Simulation summary

crystal	symmetry	case	method	remark	result
Cu4Ge2HI4Br	#156	-	r2SCAN with independent particles and HSE06's gap, where absorption reaches 1 per μm	0.70 eV above the gap	photon energy at which absorption reaches 1 per μm 1.71 eV
Ge2Sb2S7	#43	-	r2SCAN	-	formation energy -0.34 eV/atom
Ta2B2N	P-6m2	-	PBEsol	-	volume 9.7 Å³/atom
Sc2Te3	Fddd	(001) surface	r2SCAN	-	ionization potential 5.20 eV
Rb3BSe3	#176	(0001) slab	r2SCAN	-	surface energy 0.17 J/m2
BiMgZnAlTe2	P3m1	(01-13) surface	r2SCAN+rVV10	-	surface energy 0.52 J/m2
Ba7PbBe4Ti7O26	#8	-	LDA	-	density 6.19 g/cm³
LiHoMgWN4	#14	-	r2SCAN	-	shear modulus 31 GPa; Young's modulus 84 GPa